formula	space group	case	method	change in the relaxation volume on pairing [Å³]	largest displacement of a host atom [Å]	Bader charge of P [e]	shortest P-Cu distance [Å]	displacement of P off the lattice site [Å]	Bader charge of S [e]
Cu	Fm-3m	P-S complex formed by replacing two Cu atoms with one P and one S, 108-site supercell, 3.14 Å apart, on lattice sites 2.53 Å apart, sharing no host neighbours	r2SCAN	1.5	0.12	-0.56	2.34	0.24	-0.75